Crystal	Symmetry	Case	Theory	Remark	Surface energy σ [J m⁻²]
ZrCd	P4/nmm	(110) surface, 4.3 Å film	LDA	doubtful: it includes the strain energy of another functional's geometry	1.5
RuRh₃	Pm-3m, #221	(111) facet, 8.7 Å thick film	r²SCAN	-	2.4
Y₂Pt	Pnma, #62	(001) facet, 17.4 Å thick film	r²SCAN	-	1.0
AgAuSn	F-43m, #216	(110) facet, 11.3 Å thick film	r2SCAN+SOC	doubtful: it includes the strain energy of another functional's geometry	0.8